DFT results

At the r2SCAN+rVV10 level, Sr$_3$As$_4$Te$_4$ (space group Pmn2$_1$) shows a calculated minimum direct band gap of 0.74 eV.
According to r2SCAN, B2IrLaOs(110) (space group Fdd2, orthorhombic) has a work function of 4.2 eV.